According to r²SCAN+rVV10, Sc4Ag4AlGa3 [Imm2] has a V/N of 18.3 Å^3/atom.